First-principles data

- zinc-blende GaAs, complex formed by N substituting for As and O substituting for As (NAs–OAs), charge +1, Cs symmetry: r²SCAN d_min(N–Ga) at the defect (64-atom host supercell, 1 k-point) 1.972 angstrom, mean bond length d_O–Ga from the defect O to its 3 nearest Ga atoms (64-atom host supercell, 1×1×1 k-mesh) 2.016 angstrom, net integrated spin magnetization 0 Bohr magnetons